Calculations on CHF3/Ti(0001), clean surface (intact molecule, surface coverage 0.84 nm^-2) with vdW-DF2 (remark: the same calculation in r2SCAN+rVV10 missed its lab check) yield an adsorption energy (negative if bound) of -0.23 eV.

Calculations on HfCl4 on fluorinated α-Al2O3(0001) with 5.1 nm⁻² terminal F and 5.1 nm⁻² bridging F (intact molecule, surface coverage 0.73 nm^-2) with RPBE-D3//r2SCAN+rVV10 (remark: not checked against measurements) yield an adsorption energy (negative if bound) of -0.73 eV.

With rev-vdW-DF2//r2SCAN+rVV10, we obtain for aniline adsorbed on GaN(0001), with OH on three in four of the top Ga atoms and H2O on the rest (intact molecule, surface coverage 0.95 nm^-2) (remark: not checked against measurements; the slab has an unscreened polarization field; the surface is metastable, as it has a lower form; at best metastable, as a reacted form is lower in r2SCAN+rVV10) an adsorption energy (negative if bound) of -0.67 eV.

Calculations on AlMe3 adsorbed on bare hexagonal La2O3(0001) (intact molecule, surface coverage 0.83 nm^-2) with rev-vdW-DF2//r2SCAN+rVV10 (remark: not checked against measurements; counts from the monomer, though the vapour can be largely dimers) yield an adsorption energy (negative if bound) of -2.15 eV.

With r2SCAN+rVV10, we obtain for GaEt3 adsorbed on α-quartz SiO2(0001) with 9.7 geminal silanols per nm² (intact molecule, surface coverage 0.70 nm^-2) (remark: this method missed its lab check) an adsorption energy (negative if bound) of -0.92 eV.

With RPBE//rev-vdW-DF2, we obtain for C2H2 on Si-terminated Mo5Si3(110) (remark: the same calculation in rev-vdW-DF2 missed its lab check) an adsorption energy (negative if bound) of -2.07 eV and a formation energy (against CH4(g) and H2(g)) of 2.47 eV.

With r2SCAN+rVV10, we obtain for H2 adsorbed on fluorinated rutile TiO2(110), with 5.2 terminal F and 5.2 bridging F per nm² (coverage 0.87 per nm², intact) (remark: not checked against measurements; depends on the slab's thickness; the surface is metastable, as it has a lower form) an adsorption energy (negative if bound) of -0.06 eV.

Calculations on hexafluoroacetylacetone (enol) adsorbed on bare monoclinic ZrO2(-111) (intact molecule, surface coverage 0.75 nm^-2) with rev-vdW-DF2//r2SCAN+rVV10 (remark: not checked against measurements; at best metastable, as a reacted form is lower in r2SCAN+rVV10) yield an adsorption energy (negative if bound) of -1.94 eV.

With r2SCAN+rVV10, we obtain for SiH4 adsorbed on bare β-Mo2N(001) (coverage 0.69 per nm², intact) (remark: this method missed its lab check; the surface is metastable, as it has a lower form; at best metastable, as a reacted form is lower in r2SCAN+rVV10) an adsorption energy (negative if bound) of -1.21 eV.

With RPA@PBEsol//r2SCAN+rVV10, we obtain for H2O adsorbed on Si(111), with one CH3 on each top Si atom (coverage 0.87 per nm², intact) (remark: not checked against measurements) an adsorption energy (negative if bound) of -0.07 eV.

With rev-vdW-DF2, we obtain for C2H5SH* on clean RuO2(110) (intact molecule, surface coverage 0.85 nm^-2) (remark: the same calculation in r2SCAN+rVV10 missed its lab check; at best metastable, as a reacted form is lower in r2SCAN+rVV10) an adsorption energy (negative if bound) of -1.84 eV.

Calculations on AlMe2Cl on H-terminated Ge(100)-(2×1) with one H per dimer atom (intact molecule, surface coverage 0.78 nm^-2) with RPBE-D3//r2SCAN+rVV10 (remark: not checked against measurements; counts from the monomer, though the vapour can be largely dimers) yield an adsorption energy (negative if bound) of -0.60 eV.